Q: What does HISS give for tetragonal Al4NiRh3 (P4/mmm)?
A: The density of states within about 0.4 eV of the Fermi level is 0.233 states/eV per atom.